First-principles data

With PET-OMAD-S (machine-learned potential), we obtain for Sn5Ge (F222) a volume of 25.4 Å³/atom.
With GGA-PBE, we obtain for RuNiCu (I4mm) a volume of 12.5 Å³/atom.
With MACE-MPA-0 (machine-learned potential), we obtain for Zr3Co3Ge2Si (P-6) a volume of 15.4 Å³/atom.
Calculations on FeMnPtNi (Pmmm) (+2% biaxial strain in the (001) plane) with MACE-MPA-0 (machine-learned potential) yield a volume of 13.3 Å³/atom.